DFT results

Formula	Case	Method	Remark	Result
silicon	Se on a lattice site (SeSi), net magnetization 1 μB (q = +1), 0 μB (q = 0)	r²SCAN	such values missed their lab check	relaxation energy in charge state +1, from the equilibrium geometry of charge state 0 0.02 eV; Huang-Rhys parameter for charge state +1, from the relaxed geometry of charge state 0 0.44; effective phonon energy at charge +1, +1/0 configuration coordinate 37 meV; relaxation energy in charge state 0, from the equilibrium geometry of charge state +1 0.02 eV; Huang-Rhys parameter for charge state 0, from the relaxed geometry of charge state +1 0.44; effective phonon energy at charge 0, +1/0 configuration coordinate 36 meV
pair of neutral Li and B atoms in vacuum	lowest-energy electronic solution found, vs. two non-interacting atoms	scalar-relativistic ωB97M-V	not checked against measurements	interaction potential at an internuclear distance of 0.6 Å 35.51 eV; interaction potential at an internuclear distance of 0.7 Å 22.99 eV; interaction potential at an internuclear distance of 0.8 Å 15.87 eV; interaction potential at an internuclear distance of 0.9 Å 11.31 eV; interaction potential at an internuclear distance of 1 Å 8.040 eV; interaction potential at an internuclear distance of 1.1 Å 5.522 eV
As-doped 4H-SiC (P6₃mc, 1.0×10²¹ cm⁻³, 2.08% of Si sites substituted)	neutral dopants periodically arranged on quasi-cubic sites (4 C neighbors, symmetry 3m), undoped lattice constants from r2SCAN, SOC omitted	HSE06 on r2SCAN geometries	this method missed its lab check; another form is close in energy, and other methods may prefer it	EF − EV 3.412 eV; electron optical effective mass 0.429 m_e; ħω_p 1.80 eV
a-InGaZnO4 (cooling rate 3 K/ps)	Ga atom (bonded to 4 O; 3.44 Å from the defect) at interstitial H (charge -1; as a hydroxyl; nearest metals In at 2.3 Å, Ga at 2.5 Å, In at 2.5 Å, Ga at 2.8 Å and Zn at 3.0 Å)	r²SCAN	not checked against measurements; a learned potential made the glass; metals trap two of the electrons, and in HSE06 such forms are almost never as stable as charge +1; without the cell's charged background, about 0.2 eV higher per unit of positive charge; with the core hole its sign may differ	initial-state ΔBE(Ga 1s) vs. the Ga mean in the defect-free film -0.08 eV; change in the atom's initial-state Ga 1s binding energy on introducing the defect 0.17 eV